crystal	space group	case	theory	result
TiRuRhZn	P4mm	(110) surface, 6.5 Å film	LDA	work function 4.70 eV
Ga2 Ge4 La3(001)	C2/m	8.5 Å film	HISS	density of states within about 0.2 eV of the Fermi energy 0.356 states/eV per atom